LiCe2O3H (Immm), (100) surface, 6.9 Å film / BEEF-vdW (remark: doubtful: it includes the strain energy of another functional's geometry) / surface energy: 1.03 J/m2
PuAs (Fm-3m), (001) surface, 11.5 Å film / r²SCAN (remark: doubtful: it includes the strain energy of another functional's geometry) / surface energy: 0.69 J/m2
BaAl2S4 (P4/nbm), (100) surface, 3.8 Å film / r²SCAN / surface energy: 0.30 J/m2
orthorhombic YScPd (Pnma), (0 0 1) facet, film thickness 8.3 Å / HSE (remark: doubtful: it includes the strain energy of another functional's geometry) / surface energy: 1.21 J/m2
cubic Ba6Sr2Pd (Fm-3m), (1 1 1) facet, film thickness 14.4 Å / SevenNet-l3i5 (machine-learned potential) / surface energy: 0.00 J/m2
tetragonal CsKPdH2 (I4mm), (1 1 0) facet, film thickness 12.0 Å / GGA-PBEsol / surface energy: 0.16 J/m2
hexagonal Y2O3 (P-3m1), (10-11) facet, film thickness 22.1 Å / OFR2 (remark: doubtful: it includes the strain energy of another functional's geometry) / surface energy: 2.05 J/m2; vs lab value: Y2O3 (cubic, Ia-3): mean surface energy = 1.66 J/m² (surface enthalpy)
trigonal NbW2 (P-3m1), (10-10) facet, film thickness 7.8 Å / GGA-PBEsol / surface energy: 3.51 J/m2